Calculated properties

[scalar-relativistic PBE0] an isolated pair of neutral F atoms, lowest electronic state found, relative to the separate atoms (remark: not checked against measurements): interaction energy (1.3 Å apart) = -1.387 eV
[scalar-relativistic Hartree-Fock] isolated neutral Br–Br atom pair, lowest-energy state found, with respect to the isolated atoms (remark: not checked against measurements): interaction energy (2.2 Å apart) = -0.604 eV
[scalar-relativistic r²SCAN] an isolated pair of neutral Si and Pb atoms, lowest electronic state found, relative to the separate atoms (remark: not checked against measurements; lacks spin-orbit coupling, which matters here): interaction energy (1 Å apart) = 138.1 eV, interaction energy (1.1 Å apart) = 88.51 eV, interaction energy (1.2 Å apart) = 57.58 eV, interaction energy (1.3 Å apart) = 37.67 eV, interaction energy (1.4 Å apart) = 24.50 eV, interaction energy (1.5 Å apart) = 15.61 eV
[scalar-relativistic ωB97M-V] an isolated pair of neutral Zn and Cs atoms, lowest electronic state found, relative to the separate atoms (remark: not checked against measurements): interaction energy (3.5 Å apart) = 0.065 eV, interaction energy (3.75 Å apart) = -0.005 eV
[scalar-relativistic Hartree-Fock] Li–Ar pair (neutral atoms, isolated), lowest-energy state found, with respect to the isolated atoms (remark: not checked against measurements): interaction energy (0.05 Å apart) = 11052.6 eV, interaction energy (0.07 Å apart) = 7059.8 eV, interaction energy (0.1 Å apart) = 4210.9 eV, interaction energy (0.125 Å apart) = 2975.6 eV, interaction energy (0.15 Å apart) = 2214.2 eV, interaction energy (0.2 Å apart) = 1364.0 eV
[scalar-relativistic LDA] an isolated pair of neutral Rh and Bi atoms, lowest electronic state found, relative to the separate atoms (remark: not checked against measurements; lacks spin-orbit coupling, which matters here): interaction energy (1.2 Å apart) = 130.5 eV, interaction energy (1.3 Å apart) = 83.77 eV, interaction energy (1.4 Å apart) = 53.10 eV, interaction energy (1.5 Å apart) = 32.55 eV, interaction energy (1.6 Å apart) = 18.79 eV, interaction energy (1.8 Å apart) = 4.106 eV
[scalar-relativistic LDA] Ge–Mo pair (neutral atoms, isolated), lowest-energy state found, with respect to the isolated atoms (remark: not checked against measurements): interaction energy (1.3 Å apart) = 38.20 eV, interaction energy (1.4 Å apart) = 23.39 eV, interaction energy (1.5 Å apart) = 13.56 eV, interaction energy (1.6 Å apart) = 7.143 eV, interaction energy (1.8 Å apart) = 0.312 eV, interaction energy (2 Å apart) = -2.275 eV
[scalar-relativistic MP2] K–Mo pair (neutral atoms, isolated), lowest-energy state found, with respect to the isolated atoms (remark: not checked against measurements): interaction energy (0.35 Å apart) = 3929.8 eV, interaction energy (0.4 Å apart) = 2720.1 eV, interaction energy (0.45 Å apart) = 1944.1 eV, interaction energy (0.5 Å apart) = 1434.6 eV, interaction energy (0.6 Å apart) = 831.9 eV, interaction energy (0.7 Å apart) = 508.9 eV
[scalar-relativistic CCSD(T)] an isolated pair of neutral B and K atoms, lowest electronic state found, relative to the separate atoms (remark: not checked against measurements): interaction energy (0.3 Å apart) = 995.7 eV, interaction energy (0.35 Å apart) = 691.8 eV, interaction energy (0.4 Å apart) = 497.9 eV, interaction energy (0.45 Å apart) = 371.4 eV, interaction energy (0.5 Å apart) = 286.6 eV, interaction energy (0.6 Å apart) = 181.8 eV
[scalar-relativistic ωB97M-V] Ne–Se pair (neutral atoms, isolated), lowest-energy state found, with respect to the isolated atoms (remark: not checked against measurements): interaction energy (1 Å apart) = 51.90 eV, interaction energy (1.1 Å apart) = 32.15 eV, interaction energy (1.2 Å apart) = 20.40 eV, interaction energy (1.3 Å apart) = 13.26 eV, interaction energy (1.4 Å apart) = 8.837 eV, interaction energy (1.5 Å apart) = 6.059 eV
[scalar-relativistic PBE0] Sb–Bi pair (neutral atoms, isolated), lowest-energy state found, with respect to the isolated atoms (remark: not checked against measurements): interaction energy (0.9 Å apart) = 591.7 eV, interaction energy (1 Å apart) = 375.5 eV, interaction energy (1.1 Å apart) = 240.2 eV
[scalar-relativistic Hartree-Fock] S–Nb pair (neutral atoms, isolated), lowest-energy state found, with respect to the isolated atoms (remark: not checked against measurements): interaction energy (1.8 Å apart) = 0.276 eV, interaction energy (2 Å apart) = -2.015 eV